Simulation summary

surface-bound Ni(CH3N(CH3)CHCH(CH3)O) on NiSi2 (111), Si-terminated by optB88-vdW//rev-vdW-DF2 (remark: the same calculation in rev-vdW-DF2 missed its lab check) → formation energy relative to Ni(s), CH4(g), H2O(g), NH3(g) and H2(g) 2.81 eV
F interstitial in amorphous Ga2O3, fluoride site at q = -1, F–Ga bond lengths 2.05 and 2.05 Å, Fermi level at the CBM, referenced to ½F2 by HISS (remark: a learned potential made the glass; not checked against measurements; one site in one model) → energy required to form the defect in charge state -1 -3.87 eV
N_O defect in a-In-Zn-O (In/Zn = 5/1), site: O, original coordination: 3 In (2.04, 2.11, 2.15 Å), Fermi level: CBM, reference states: ½N2 and ½O2 by HSE06 (remark: a learned potential made the glass; not checked against measurements, and a related check on crystals missed; one site in one model) → energy required to form the defect in charge state +1 5.46 eV, energy required to form the defect in charge state -1 4.29 eV
Ti(N(CH3)2)Cl2 adsorbed on Si-terminated C54-TiSi2(111) by RPBE//rev-vdW-DF2 (remark: the same calculation in rev-vdW-DF2 missed its lab check) → formation energy relative to Ti(s), CH4(g), NH3(g), HCl(g) and H2(g) -1.05 eV
atomic N adsorbed on Si-terminated hexagonal MoSi2(10-11) by optB88-vdW//rev-vdW-DF2 (remark: the same calculation in rev-vdW-DF2 missed its lab check) → formation energy referenced to gas-phase NH3 and H2 0.21 eV
F_i defect in amorphous In-Ga-Zn oxide, cation ratio In:Ga:Zn = 5:1:3, mean over sites, EF = Ec, versus ½F2 by r2SCAN (remark: a learned potential made the glass; not checked against measurements) → energy required to form the defect in charge state -1 -2.90 eV
MoO(OH)Cl2 adsorbed on Si-terminated Mo3Si(110) by optB88-vdW//rev-vdW-DF2 (remark: the same calculation in rev-vdW-DF2 missed its lab check) → ΔE_form (ref. Mo(s), HCl(g), H2O(g), H2(g)) -3.86 eV
Cl_i defect in amorphous In-Ga-Zn oxide, cation ratio In:Ga:Zn = 4:2:3, at a site where it rests at charge -1 as a chloride ion, with Cl bonded to Zn at 2.56 Å, In at 2.60 Å, Zn at 2.82 Å, In at 2.98 Å, Fermi level at the conduction band minimum, against ½Cl2 by r2SCAN (remark: a learned potential made the glass; not checked against measurements; one site in one model; includes a lasting rearrangement of the glass) → energy required to form the defect in charge state -1 -0.24 eV
O-vacancy defect near the interface of an amorphous HfO2 film on amorphous InGa3Zn2O8, z = 2.0 Å into a-HfO2 (z = 0 at interface 1), bonding neighbors: 3 Hf, 1 Zn, EF = 0 at the a-InGa3Zn2O8 VBM, O2 molecules as chemical potential reference by HISS (remark: one site in one model; includes a wider rearrangement of the stack; a lower structure may be missing; not checked against measurements) → formation energy of the +2 charge state -4.61 eV
IrO(MeCp) adsorbed on Ir(111) by r²SCAN+rVV10//rev-vdW-DF2 (remark: the same calculation in rev-vdW-DF2 missed its lab check) → ΔE_form (ref. Ir(s), CH4(g), H2O(g), H2(g)) 6.54 eV
CH3CO adsorbed on Rh(111) by RPBE//rev-vdW-DF2 (remark: the same calculation in rev-vdW-DF2 missed its lab check) → E_form (ref. CH4(g), H2O(g), H2(g)) 2.34 eV
SiH3 on Si-precovered Ru(0001) (11.8 Si/nm²), supercell area of 1.02 nm² by RPBE//rev-vdW-DF2 (remark: the same calculation in rev-vdW-DF2 missed its lab check on clean surfaces; the surface itself rearranges; the layer rearranges into a lower form than its reference) → formation energy referenced to gas-phase SiH4 and H2 -0.62 eV, change in adsorption energy relative to the clean surface (positive = weaker binding) 1.33 eV
CHCHCHCHC adsorbed at the Al-terminated γ-TiAl(110) surface by RPBE//rev-vdW-DF2 (remark: the same calculation in rev-vdW-DF2 missed its lab check) → formation energy referenced to gas-phase CH4 and H2 6.50 eV
Co(CO)2(NO) on the Co/Si-terminated (100) surface of CoSi by RPBE//rev-vdW-DF2 (remark: the same calculation in rev-vdW-DF2 missed its lab check; some starts fell apart, so it may be short-lived) → formation energy relative to Co(s), CH4(g), H2O(g), NH3(g) and H2(g) 5.08 eV
F at an interstitial site in amorphous InGaZnO4 formed by cooling at 270 K/ps, fluoride site at q = -1, F–Ga bond lengths 1.97 and 2.03 Å, Fermi level at the CBM, referenced to ½F2 by HSE06 (relaxed in HSE06) (remark: a learned potential made the glass; not checked against measurements; one site in one model) → energy required to form the defect in charge state -1 -3.50 eV
CH3N on the Al/Sc-terminated (111) surface of Al3Sc by r²SCAN+rVV10//rev-vdW-DF2 (remark: the same calculation in rev-vdW-DF2 missed its lab check) → E_form (ref. CH4(g), NH3(g), H2(g)) -0.22 eV